DFT results

When the neutral N self-interstitial (N_{i}) in AlB2N3 in #6 (48-atom host supercell) is calculated with LDA, the total spin moment per cell is 1 μB and the maximum local spin moment is 0.439 μB.
When Sr3IrO6 in #12 is calculated with HSE06, the atomic volume is 14.8 A^3/atom.
We ran HSE06 on neutral In on the Al site (InAl) (next to 11 Al and 1 In) in InAl8 in #139 (supercell size: 27 atoms, chemical potential limit: Al-rich) (remark: doubtful: it includes the strain energy of another functional's geometry) and found that its E_f is 0.05 eV.
When MgHfNi in #189 is calculated with SevenNet-0 (machine-learned potential), the formation energy per atom is -0.22 eV atom⁻¹.
We ran PBEsol on a neutral vacant Ti site (VTi) (next to 8 Ir, 2 Nb and 2 Ti) in Ti5NbIr6 in #71 (24-atom host supercell) and found that its density of states within about 0.4 eV of the Fermi energy is 0.698 states/eV per atom.
We ran LDA on the TiCu2Al(10-10) surface in #194 (film thickness 3.5 Å) (remark: doubtful: it includes the strain energy of another functional's geometry) and found that its surface energy γ is 2.52 J/m².
We ran PBEsol on Zr4NbC4 in #87 and found that its atomic volume is 13.7 A^3/atom.
When the Zn5SSe2Te2(010) surface in #8 (film thickness 8.2 Å) is calculated with PBEsol, the ionisation energy is 5.49 eV.